At the a collision-limit estimate on ωB97M(2)//PBE0-D3(BJ) with Lindemann falloff level, the gas-phase reaction Al(C2H5)2(CH3O) → Al(C2H5)(CH3O)(CH2) + CH3 (remark: not checked against measurements) shows a log10 of the upper limit to the rate constant in s⁻¹ at 300 °C in 100 Pa of N2 of -12.9.
At the DFT-PBEsol level, the band of the Si-H stretch of SiH bonded to Ge and two Si (one mode per cell) at the reacting site after the step Si2H6(g) → Si2H5* + H* (at the two atoms of one dimer (bare Si and bare Ge)) on Si(001)-2×1 with adsorbed H on all spectator sites (lateral cell size 2.4 nm²) (remark: not checked against measurements; the product may have lower forms; rough, from few k-points) shows an in-plane IR intensity per cell (x + y) of 16 km/mol.
According to r2SCAN on r2SCAN+rVV10 geometries, one CH4 molecule in hydrogenated amorphous silicon-carbon alloy (a-SiC:H) with 42 at.% H (model composition Si40C44H60) (single-cell bottleneck, center-to-nearest-atom distance 1.55 Å in the pristine glass, closest gas–glass approach 1.59 Å between H and H) (remark: not checked against measurements; the glass is a bond-switching model) has a bottleneck energy of the easiest permeation path through the glass, relative to the permeant in vacuum of 1.91 eV and an Ea for diffusion (highest transition state on the easiest route through the glass vs. the most stable site) of 1.54 eV.
At the B2GP-PLYP-D3(BJ)//ωB97X-D3(BJ) level, the process ClF(g) + e⁻ → Cl(g) + F⁺(g) + 2e⁻ (remark: not checked against measurements) shows a 0 K thermochemical threshold energy of 19.80 eV.